First-principles data

## orthorhombic CuPt₇Au (#44)
BEEF-vdW results
remark: doubtful: it includes the strain energy of another functional's geometry
formation energy from the elements: 0.01 eV per atom

## Mg3Hf2ZrNi3 (Amm2)
HSE06 hybrid DFT results
formation energy from the elements: -0.16 eV per atom

## monoclinic Cs₂PbSnGeTe₄ (#8)
DFT (PBEsol) results
volume per atom: 37.0 Å^3/atom

## Rh6Sn6SbS5 (P1), far pair
HSE06 hybrid DFT results
calculated energy gap between occupied and unoccupied states: 0.000 eV